r²SCAN+D3(BJ) predicts that C5BCl2MnO5 (space group Fdd2, no. 43) (at 1 GPa) (remark: doubtful) has a harmonic average of the effective mass of holes over crystal directions of 8.150 m0.
PBEsol gives Sc3YN2 (space group P63/mmc, no. 194) (at 6 GPa) an electronic DOS in a window of about ±0.4 eV centered on the Fermi energy of 0.668 states/eV per atom.
HSE06 predicts that Sc3PtCu2 (space group P4/mmm, no. 123) has a theoretical band gap of 0.00 eV.
v2-sregTM predicts that Ir8Fe (space group I4/mmm) has a magnetization M of 0.19 Bohr magnetons per atom.